When the gas-phase ligand exchange MoH(O)2I + SiH4 → MoH2(O)2 + SiH3I is calculated with r2SCAN-D4//ωB97X-D3(BJ) (remark: not checked against measurements), the reaction enthalpy at 298 K is 80.7 kJ/mol. When the gas-phase abstraction Ti(N(CH3)2)2Cl2 + SiCl3 → Ti(N(CH3)2)2Cl + SiCl4 is calculated with PW6B95-D3(BJ)//ωB97X-D3(BJ) (remark: the same calculation in ωB97M-V missed its lab check on transition metals' reaction enthalpies), the reaction enthalpy at 298 K is -19.8 kJ/mol. We ran r2SCAN-D4//ωB97X-D3(BJ) on the reaction Sb(N(CH3)2)3(g) + Si2H6(g) → Sb(N(CH3)2)2(SiH3)(g) + SiH3N(CH3)2(g) (remark: not checked against measurements) and found that its reaction enthalpy at 298 K is -39.4 kJ/mol. When the gas-phase metathesis SiH(CH3)2(N(CH3)2) + SiH4 → SiH2(CH3)(N(CH3)2) + SiH3CH3 is calculated with PW6B95-D3(BJ)//ωB97X-D3(BJ) (remark: not checked against measurements), the reaction enthalpy at 298 K is 5.4 kJ/mol. We ran PW6B95-D3(BJ)//ωB97X-D3(BJ) on the gas-phase oxidative addition Pt(CH3)2 + GeH4 → PtH(GeH3)(CH3)2 (remark: the same calculation in ωB97M-V missed its lab check on transition metals' reaction enthalpies; a species has a lower, rearranged form; the bond is only partly broken in the product) and found that its reaction enthalpy at 298 K is -72.0 kJ/mol. When the gas-phase abstraction Rh(MeCp)(chd) + Br → Rh(cyclo[CH2CHCHCHCHCH])(MeCp) + HBr (chd: 1,3-cyclohexadiene) is calculated with ωB97M-V//ωB97X-D3(BJ) (remark: this method missed its lab check on transition metals' reaction enthalpies), the reaction enthalpy at 298 K is -19.9 kJ/mol, the Gibbs energy of reaction at 100 °C and 1 bar is -34.1 kJ/mol, the Gibbs energy of reaction at 200 °C and 1 bar is -38.0 kJ/mol, the Gibbs energy of reaction at 300 °C and 1 bar is -42.0 kJ/mol and the Gibbs energy of reaction at 400 °C and 1 bar is -45.9 kJ/mol. When the gas-phase oxidative addition Ru(CO)3 + GeH4 → RuH(GeH3)(CO)3 is calculated with ωB97M-V//ωB97X-D3(BJ) (remark: this method missed its lab check on transition metals' reaction enthalpies), the reaction enthalpy at 298 K is -171.9 kJ/mol, the Gibbs energy of reaction at 100 °C and 1 bar is -116.7 kJ/mol, the Gibbs energy of reaction at 200 °C and 1 bar is -101.4 kJ/mol, the Gibbs energy of reaction at 300 °C and 1 bar is -86.2 kJ/mol and the Gibbs energy of reaction at 400 °C and 1 bar is -71.2 kJ/mol. When the gas-phase abstraction Ru(cod)(CO)3 + Cl → Ru(cyclo[CH2CH2CHCHCH2CHCHCH])(CO)3 + HCl (cod: 1,5-cyclooctadiene) is calculated with PW6B95-D3(BJ)//ωB97X-D3(BJ) (remark: the same calculation in ωB97M-V missed its lab check on transition metals' reaction enthalpies), the reaction enthalpy at 298 K is -86.0 kJ/mol. When the ligand-exchange pathway from TaH(CH3)3Cl + AlH3 to TaH2(CH3)3 + AlH2Cl in the gas phase is calculated with PW6B95-D3(BJ)//ωB97X-D3(BJ) (remark: not checked against measurements), the reaction enthalpy at 298 K is 17.0 kJ/mol. When the ligand-exchange pathway from GaF3 + SiCl(CH3)3 to GaClF2 + SiF(CH3)3 in the gas phase is calculated with r2SCAN-D4//ωB97X-D3(BJ) (remark: not checked against measurements), the reaction enthalpy at 298 K is -74.5 kJ/mol. We ran PBE0-D3(BJ)//ωB97X-D3(BJ) on the gas-phase silylation Sc(acac)3 + SiH4 → Sc(SiH3)(acac)2 + Hacac (Hacac: acetylacetone (enol), acac: acetylacetonate) (remark: not checked against measurements) and found that its reaction enthalpy at 298 K is 224.8 kJ/mol. When the ligand-exchange pathway from WOF4 + SiH2I2 to WOF3I + SiH2FI in the gas phase is calculated with CCSD(T)//ωB97X-D3(BJ) (remark: not checked against measurements), the reaction enthalpy at 298 K is -20.6 kJ/mol.